CaZrN₂ (R3̄m) by G0W0 with spin-orbit coupling -> theoretical band gap 1.5 eV
PrPd2O4 (I41/a) by PBEsol -> formation energy -1.6 eV per atom
Fe11Si5 (Pm-3m) by r2SCAN+DMFT at 600 K with a fixed double counting, paramagnetic, with an assumed rate for phonons -> resistivity at 600 K by DMFT 201 μΩ cm, Seebeck coefficient at 600 K by DMFT -21.7 μV/K
Ca₂Pd₆Be (Fm3̄m) by r2SCAN -> magnetic moment 0.0 μB per atom
Li₂TiTeO₆ (Pnn2) by r2SCAN with independent particles and HSE06's gap -> Abbe number 29.6, spread of the onset of absorption between polarisations 0.17 eV, electronic permittivity by independent particles 3.88, limiting solar efficiency of a film 500 nm thick 0.0 %, absorption coefficient at 589 nm 0.00 per μm
TlY₅Te₄ (I4/m), (130) surface plane by r2SCAN -> work function 3.2 eV
CaMgS2 (R-3m) by Boltzmann equation in r2SCAN+rVV10 -> share of the lattice thermal conductivity that is tunnelling between modes at 300 K by the Boltzmann equation in r2SCAN 2.28 %, ratio of the best direction's lattice thermal conductivity to the worst's at 300 K by the Boltzmann equation in r2SCAN 1.17, lattice thermal conductivity in its worst direction at 300 K by the Boltzmann equation in r2SCAN 10.32 W/(m K), mean width of the phonons, as a share of their frequency, at 300 K by the Boltzmann equation in r2SCAN 1.19 %, mean lattice thermal conductivity in r2SCAN with dispersion forces at 300 K 10.9 W/(m K)
NaAsS₂ (P2₁/c) by r2SCAN+rVV10 -> magnetic moment 0.0 μB per atom